HSE06-D3(BJ)//r2SCAN+rVV10 predicts that the reaction [C4H10O3Si]H* + RuO4 → [C4H10O3Si]ORuO2(OH)* at a full inhibitor layer of butyltrihydroxysilane (bound by Si(nBu)(OH)3 + NH2* → SiC4H11O3* + NH3; 3.4 per nm²), less one molecule per cell, on a-Si3N4 with 4.3 NH2/nm² and 4.3 NH/nm² (slab cell with a surface area of 1.16 nm²) (remark: not checked against measurements; its edge-sharing tetrahedra may be unusually reactive; one patch of a glass that a learned potential made; the reference layer relaxed to a lower form; the slab has a lower form) has a transition-state energy (relative to the separated reactants) of 0.45 eV, an activation barrier (from the adsorbed state) of 1.27 eV and a reaction energy (from the separated reactants to the adsorbed products) of -1.82 eV.

r2SCAN+rVV10 predicts that the reaction O-H* + GaMe3 → O-GaMe2* + CH4 (GaMe3 = trimethylgallium) at a full inhibitor layer of aniline (bound by aniline + OH* → C6H6N* + H2O; 4.5 per nm²), less one molecule per cell, on a-Al2O3 with an OH site density of 7.2 sites/nm² (slab cell with a surface area of 1.11 nm²) (remark: not checked against measurements; a higher saddle may lie on the way; one patch of a glass that a learned potential made; the slab has a lower form) has a transition-state energy (relative to the separated reactants) of 0.33 eV, an activation barrier (from the adsorbed state) of 1.27 eV and a shift of the transition-state energy by the inhibitor (inhibited less uninhibited surface, each at its best site) of 1.23 eV.